1. LaMn2AsN (Cmcm): r2SCAN volume 17 Å³/atom
2. RuPdAl₂ (Pmma): r2SCAN formation energy -0.9 eV/atom
3. ordered Cs₀.₅Rb₀.₅SnI₂.₅Br₀.₅ (Pmc2₁): r2SCAN+rVV10 magnetic moment 0.0 μB/atom
4. CsAgZrS₃(101̄) surface (P2₁/m): r2SCAN+rVV10 surface energy 0.4 J/m2
5. KIn₃Te₅ (P2₁3): HSE06 computed band gap 1.6 eV
6. UPt3 (P63/mmc), (10-10) surface: PBEsol work function 4.9 eV
7. niobium diselenide (NbSe₂) (Pm): r2SCAN+rVV10 density 5.13 g/cm³, cohesive energy 4.95 eV/atom, states at Fermi level 0.249 per eV per atom [expt.: NbSe2 (P63/mmc): density 6.25 g/cm³]
8. AsON (I2₁2₁2₁): r2SCAN+rVV10 computed band gap 2.9 eV